Calculated properties

| compound | case | method | remark | result |
|---|---|---|---|---|
| a-InGaZnO$_4$ (low density, 5.24 g/cc) | O atom (bonded to 1 In, 1 Ga and 1 Zn; 3.20 Å from the defect) at interstitial H (charge +1; as a hydroxyl; nearest metals Zn at 2.7 Å, Zn at 2.7 Å, Zn at 2.7 Å, Zn at 3.5 Å and In at 3.8 Å) | r²SCAN | not checked against measurements; a learned potential made the glass; without the cell's charged background, about 0.2 eV higher per unit of positive charge; with the core hole its sign may differ | ΔE$_B$(O 1s, initial state) with respect to the pristine-film O average 0.03 eV; O 1s binding energy shift in the initial-state approximation, relative to the same atom without the defect 0.11 eV |
| amorphous In-Ga-Zn oxide (In:Ga:Zn = 1:1:2) | O atom (bonded to 1 In and 3 Zn; 3.94 Å from the defect) at interstitial H (charge -1; as a hydroxyl; nearest metals Zn at 2.3 Å, In at 2.5 Å, In at 2.8 Å, Zn at 2.8 Å and Ga at 3.1 Å) | r²SCAN | not checked against measurements; a learned potential made the glass; it may ionize in a larger cell; metals trap two of the electrons, and in HSE06 such forms are almost never as stable as charge +1; includes a lasting rearrangement of the glass; without the cell's charged background, about 0.2 eV higher per unit of positive charge; with the core hole its sign may differ | ΔE$_B$(O 1s, initial state) with respect to the pristine-film O average 0.67 eV; O 1s binding energy shift in the initial-state approximation, relative to the same atom without the defect 0.17 eV |
| amorphous In-Ga oxide (In:Ga = 2:1) | O atom (neighbours Ga at 1.83 Å (which has 4 O), In at 2.12 Å (6 O), In at 2.18 Å (6 O)), defect-free, quenched sample 1 | r²SCAN | not checked against measurements; a learned potential made the glass | ΔE$_B$(O 1s, initial state) with respect to the pristine-film O average -0.36 eV |
| amorphous In-Zn-O with In:Zn = 1:5 | O atom (of a hydroxyl; neighbours Zn at 2.04 Å (which has 5 O), In at 2.14 Å (5 O), Zn at 2.14 Å (4 O); H at 1.017 Å; 1.02 Å from the defect) at interstitial H (charge -1; as a hydroxyl; nearest metals Zn at 2.3 Å, Zn at 2.3 Å, In at 2.5 Å, Zn at 2.6 Å and Zn at 2.6 Å) | r²SCAN | not checked against measurements; a learned potential made the glass; it may ionize in a larger cell; metals trap two of the electrons, and in HSE06 such forms are almost never as stable as charge +1; includes a lasting rearrangement of the glass; without the cell's charged background, about 0.2 eV higher per unit of positive charge; with the core hole its sign may differ | ΔE$_B$(O 1s, initial state) with respect to the pristine-film O average 0.64 eV; O 1s binding energy shift in the initial-state approximation, relative to the same atom without the defect 0.75 eV |
| amorphous 4:2:3 indium-gallium-zinc oxide | O atom (bonded to 2 In and 1 Zn; 3.92 Å from the defect) at an O vacancy holding two H (charge +2; as one H on metal and a hydroxyl; the missing O was bonded to 1 In, 1 Ga and 2 Zn; nearest metals Ga at 1.8 Å, Zn at 2.1 Å, In at 2.5 Å, Zn at 2.9 Å and Zn at 3.5 Å) | r²SCAN | not checked against measurements; a learned potential made the glass; without the cell's charged background, about 0.2 eV higher per unit of positive charge; with the core hole its sign may differ | ΔE$_B$(O 1s, initial state) with respect to the pristine-film O average 0.29 eV; O 1s binding energy shift in the initial-state approximation, relative to the same atom without the defect 0.14 eV |
| amorphous 4:1:1 indium-gallium-zinc oxide | O atom (bonded to 2 In and 2 Ga; 2.62 Å from the defect) at interstitial H (charge -1; as a hydroxyl; nearest metals Zn at 2.2 Å, In at 2.4 Å, In at 2.6 Å, Ga at 2.7 Å and Zn at 3.2 Å) | r²SCAN | not checked against measurements; a learned potential made the glass; the structure isn't a minimum in HSE06; metals trap two of the electrons, and in HSE06 such forms are almost never as stable as charge +1; includes a lasting rearrangement of the glass; without the cell's charged background, about 0.2 eV higher per unit of positive charge; with the core hole its sign may differ | ΔE$_B$(O 1s, initial state) with respect to the pristine-film O average 0.49 eV; O 1s binding energy shift in the initial-state approximation, relative to the same atom without the defect 0.34 eV |
| amorphous In$_2$O$_3$ | O atom (bonded to 4 In; 2.85 Å from the defect) at interstitial H (charge -1; as a hydroxyl; nearest metals In at 2.6 Å, In at 2.7 Å, In at 2.8 Å, In at 2.9 Å and In at 3.0 Å) | r²SCAN | not checked against measurements; a learned potential made the glass; metals trap two of the electrons, and in HSE06 such forms are almost never as stable as charge +1; includes a lasting rearrangement of the glass; without the cell's charged background, about 0.2 eV higher per unit of positive charge; with the core hole its sign may differ | ΔE$_B$(O 1s, initial state) with respect to the pristine-film O average -0.31 eV; O 1s binding energy shift in the initial-state approximation, relative to the same atom without the defect -0.52 eV |
| amorphous 2:2:1 indium-gallium-zinc oxide | O atom (bonded to 1 In, 2 Ga and 1 Zn; 3.06 Å from the defect) at interstitial H (charge -1; as a hydroxyl; nearest metals Zn at 2.3 Å, Zn at 2.4 Å, Ga at 2.7 Å, Zn at 2.7 Å and Ga at 2.7 Å) | r²SCAN | not checked against measurements; a learned potential made the glass; the structure isn't a minimum in HSE06; metals trap two of the electrons, and in HSE06 such forms are almost never as stable as charge +1; without the cell's charged background, about 0.2 eV higher per unit of positive charge; with the core hole its sign may differ | ΔE$_B$(O 1s, initial state) with respect to the pristine-film O average -0.18 eV; O 1s binding energy shift in the initial-state approximation, relative to the same atom without the defect -0.21 eV |
| amorphous In-Ga oxide (In:Ga = 1:1) | O atom (bonded to 1 In and 2 Ga; 3.47 Å from the defect) at interstitial H (charge +1; as a hydroxyl; nearest metals In at 2.7 Å, Ga at 2.7 Å, In at 2.7 Å, Ga at 2.8 Å and In at 2.9 Å) | r²SCAN | not checked against measurements; a learned potential made the glass; includes a lasting rearrangement of the glass; without the cell's charged background, about 0.2 eV higher per unit of positive charge; with the core hole its sign may differ | ΔE$_B$(O 1s, initial state) with respect to the pristine-film O average 0.27 eV; O 1s binding energy shift in the initial-state approximation, relative to the same atom without the defect -0.12 eV |
| amorphous Ga2O3 | O atom (bonded to 3 Ga; 2.91 Å from the defect) at interstitial H (charge +1; as a hydroxyl; nearest metals Ga at 2.5 Å, Ga at 2.7 Å, Ga at 2.8 Å, Ga at 2.8 Å and Ga at 2.8 Å) | r²SCAN | not checked against measurements; a learned potential made the glass; without the cell's charged background, about 0.2 eV higher per unit of positive charge; with the core hole its sign may differ | ΔE$_B$(O 1s, initial state) with respect to the pristine-film O average 0.23 eV; O 1s binding energy shift in the initial-state approximation, relative to the same atom without the defect 0.10 eV |
| amorphous In-Zn-O with In:Zn = 1:3 | O atom (bonded to 1 In and 3 Zn; 3.72 Å from the defect) at interstitial H (charge +1; as a hydroxyl; nearest metals Zn at 2.4 Å, Zn at 2.4 Å, Zn at 2.4 Å, In at 2.5 Å and In at 2.7 Å) | r²SCAN | not checked against measurements; a learned potential made the glass; without the cell's charged background, about 0.2 eV higher per unit of positive charge; with the core hole its sign may differ | ΔE$_B$(O 1s, initial state) with respect to the pristine-film O average -0.04 eV; O 1s binding energy shift in the initial-state approximation, relative to the same atom without the defect 0.10 eV |
| amorphous In-Ga-Zn oxide (In:Ga:Zn = 5:1:6) | O atom (bonded to 4 In; 2.68 Å from the defect) at an O vacancy (charge 0; the missing O was bonded to 3 In and 1 Zn; nearest metals In at 1.5 Å, Zn at 1.8 Å, In at 2.3 Å, In at 2.9 Å and Zn at 3.3 Å) | r²SCAN | not checked against measurements; a learned potential made the glass; with the core hole its sign may differ | ΔE$_B$(O 1s, initial state) with respect to the pristine-film O average 0.15 eV; O 1s binding energy shift in the initial-state approximation, relative to the same atom without the defect -0.02 eV |
| amorphous 5:1:3 indium-gallium-zinc oxide | O atom (bonded to 3 In and 1 Zn; 2.83 Å from the defect) at interstitial H (charge +1; as a hydroxyl; nearest metals Zn at 2.3 Å, Zn at 2.6 Å, In at 2.6 Å, In at 2.6 Å and Ga at 2.8 Å) | r²SCAN | not checked against measurements; a learned potential made the glass; without the cell's charged background, about 0.2 eV higher per unit of positive charge; with the core hole its sign may differ | ΔE$_B$(O 1s, initial state) with respect to the pristine-film O average 0.08 eV; O 1s binding energy shift in the initial-state approximation, relative to the same atom without the defect -0.02 eV |
| amorphous 3:1:1 indium-gallium-zinc oxide | O atom (bonded to 2 In, 1 Ga and 1 Zn; 3.69 Å from the defect) at interstitial H (charge -1; as a hydroxyl; nearest metals Zn at 2.3 Å, Zn at 2.4 Å, Ga at 2.5 Å, Ga at 2.6 Å and In at 2.6 Å) | r²SCAN | not checked against measurements; a learned potential made the glass; it may ionize in a larger cell; metals trap two of the electrons, and in HSE06 such forms are almost never as stable as charge +1; without the cell's charged background, about 0.2 eV higher per unit of positive charge; with the core hole its sign may differ | ΔE$_B$(O 1s, initial state) with respect to the pristine-film O average 0.54 eV; O 1s binding energy shift in the initial-state approximation, relative to the same atom without the defect 0.02 eV |
| non-crystalline ZrO$_2$ confined between the (001) faces of two TiN electrodes | model's only O atom bonded to five Zr in the amorphous ZrO2 in a stack | PBEsol on r²SCAN geometries | atoms' shifts narrowly missed their lab check; one small model of the interface; the stack has a lower, rebuilt form; the shift's zero is unsure by a few tenths of an eV | initial-state O 1s binding-energy shift (relative to the mean line 3 to 5.5 Å from the metal in the amorphous ZrO2) -0.30 eV |
| amorphous In-Ga oxide (In:Ga = 3:1) | O atom (bonded to 4 In; 3.35 Å from the defect) at an O vacancy (charge +2; the missing O was bonded to 4 In and 1 Ga; nearest metals Ga at 2.2 Å, In at 2.2 Å, In at 2.4 Å, In at 2.5 Å and In at 2.6 Å) | r²SCAN | not checked against measurements; a learned potential made the glass; includes a lasting rearrangement of the glass; without the cell's charged background, about 0.2 eV higher per unit of positive charge; with the core hole its sign may differ | ΔE$_B$(O 1s, initial state) with respect to the pristine-film O average 0.34 eV; O 1s binding energy shift in the initial-state approximation, relative to the same atom without the defect 0.23 eV |
| amorphous 1:1:4 indium-gallium-zinc oxide | O atom (bonded to 1 In, 1 Ga and 1 Zn; 2.72 Å from the defect) at an O vacancy holding one H (charge -1; as H on metal; the missing O was bonded to 1 Ga and 2 Zn; nearest metals Ga at 1.9 Å, Zn at 2.0 Å, Zn at 2.5 Å, Zn at 3.5 Å and Zn at 3.6 Å) | r²SCAN | not checked against measurements; a learned potential made the glass; metals trap two of the electrons, and in HSE06 such forms are almost never as stable as charge +1; includes a lasting rearrangement of the glass; without the cell's charged background, about 0.2 eV higher per unit of positive charge; with the core hole its sign may differ | ΔE$_B$(O 1s, initial state) with respect to the pristine-film O average -0.33 eV; O 1s binding energy shift in the initial-state approximation, relative to the same atom without the defect 0.04 eV |
| amorphous 2:1:1 indium-gallium-zinc oxide | O atom (bonded to 2 In and 1 Zn; to 2 In, 1 Ga and 1 Zn without the defect; 2.59 Å from the defect) at interstitial H (charge +1; as a hydroxyl; nearest metals Ga at 2.5 Å, In at 2.7 Å, In at 3.0 Å, In at 3.3 Å and Zn at 3.5 Å) | r²SCAN | not checked against measurements; a learned potential made the glass; without the cell's charged background, about 0.2 eV higher per unit of positive charge; with the core hole its sign may differ | ΔE$_B$(O 1s, initial state) with respect to the pristine-film O average -0.25 eV; O 1s binding energy shift in the initial-state approximation, relative to the same atom without the defect -0.02 eV |